DFT results

Formula  Symmetry  System  Functional  Remark  Result
BaTi$_{5}$O$_{11}$  P2$_{1}$/c  chlorine on the oxygen site, lattice site 4e (0.3, 0.59, 0.23), growth environment where the defect forms most readily  r2SCAN with HSE06 band edges  further charges may be stable  formation energy with Fermi level at valence band top (charge +1) -1.66 eV
SrAlF5  P21/c  Si on Al's site, site 4e at 0.3 0.21 0.66, in the growth that favours it most  r2SCAN with HSE06 band edges  -  formation energy with Fermi level at valence band top (charge +1) -5.52 eV; formation energy with Fermi level at valence band top (charge 0) 3.27 eV; formation energy with Fermi level at valence band top (charge -1) 10.06 eV
KNa$_{2}$O(OH)  I4mm  potassium self-interstitial, optimal growth conditions for forming the defect  r2SCAN with HSE06 band edges  -  formation energy with Fermi level at valence band top (charge +1) -0.87 eV; formation energy with Fermi level at valence band top (charge 0) 2.93 eV
SnO  Pmn21  interstitial Sn, in the growth that favours it most  r2SCAN+rVV10 with HSE06 band edges  further charges may be stable  formation energy with Fermi level at valence band top (charge +2) 0.10 eV
Sr3TeS2  Immm  interstitial Te, in the growth that favours it most  r2SCAN+rVV10 with HSE06 band edges  -  formation energy with Fermi level at valence band top (charge 0) 2.24 eV; formation energy with Fermi level at valence band top (charge -2) 6.51 eV
BaW2TeO9  P21  interstitial O, in the growth that favours it most  r2SCAN with HSE06 band edges  further charges may be stable  formation energy with Fermi level at valence band top (charge +3) -1.17 eV
double perovskite Ba$_{2}$ScSbO$_{6}$  -  tungsten on the antimony site, optimal growth conditions for forming the defect  r2SCAN with HSE06 band edges  -  formation energy with Fermi level at valence band top (charge +1) -3.02 eV; formation energy with Fermi level at valence band top (charge 0) 0.92 eV; formation energy with Fermi level at valence band top (charge -1) 5.26 eV; formation energy with Fermi level at valence band top (charge -2) 9.97 eV
ZnGeO$_{3}$ ilmenite  -  zinc vacancy defect, optimal growth conditions for forming the defect  r2SCAN with HSE06 band edges  further charges may be stable  formation energy with Fermi level at valence band top (charge +3) 1.36 eV
Ba$_{2}$TiSnO$_{6}$  Fm$\bar{3}$m  lanthanum on the barium site, optimal growth conditions for forming the defect  r2SCAN with HSE06 band edges  further charges may be stable  formation energy with Fermi level at valence band top (charge +1) -2.74 eV; formation energy with Fermi level at valence band top (charge 0) 1.01 eV
Y$_{3}$ONS$_{2}$  C2/m  sulfur-on-nitrogen antisite defect, optimal growth conditions for forming the defect  r2SCAN with HSE06 band edges  further charges may be stable  formation energy with Fermi level at valence band top (charge +1) -1.73 eV; formation energy with Fermi level at valence band top (charge 0) 1.44 eV
YSnF7  P21/c  Sb on Sn's site, in the growth that favours it most  r2SCAN with HSE06 band edges  -  formation energy with Fermi level at valence band top (charge 0) 1.16 eV
B-Nb2O5  C2/c  Ta on Nb's site, in the growth that favours it most  r2SCAN with HSE06 band edges  further charges may be stable  formation energy with Fermi level at valence band top (charge 0) 0.01 eV